First-principles data

Q: What does HSE06 give for the (110) surface of IrNiSi (F-43m) (3.8 Å film)?
A: The electronic density of states near the Fermi level (within about 0.2 eV) is 0.625 states/eV per atom.

Q: What does PBEsol give for a RbAg2Cl3(100) slab (Immm, #71) (8.5 Å thick film)?
A: The ionization energy is 5.26 eV.

Task: estimate the HISS result for an elpasolite Rb2NaCrF6(110) slab (8.9 Å thick film).
Answer: net magnetic moment μ 0.30 μB per atom

Task: estimate the r²SCAN+rVV10 result for TiNiGe2 (P4/nmm).
Answer: average volume per atom 14.3 Å^3/atom

Task: estimate the HSE06 result for In replacing Ge (site 4 of 6) in SnGe11 (C2, #5) (site fraction 1/22).
Answer: calculated occupied-unoccupied gap 0.000 eV

Q: What does LDA give for a Li2BaSiTe4(100) slab (I-42m, #121) (11.2 Å thick film)?
A: The ionization energy is 5.61 eV.

Q: What does mBEEF give for a two-dimensional structure of SrI2 (R-3m, #166) (3-layer slab)?
A: The electron affinity is 2.49 eV.

Q: What does WC give for Cu substituting for Hg in MgHgZnTe3 (Cm) (1 in 6) (remark: doubtful: it includes the strain energy of another functional's geometry)?
A: The energy of substitution is 1.13 eV.